Q: What does DD-RSH-CAM give for the Zn_Al defect in ordered AlSb₀.₅As₀.₅ (#115) (an ordered alloy)?
A: The d_min(Zn–As), q = 0 is 2.48 angstrom, the displacement of Zn from the lattice site in charge state 0 is 0.12 angstrom, the d_min(Zn–As), q = -1 is 2.51 angstrom and the displacement of Zn from the lattice site in charge state -1 is 0.03 angstrom.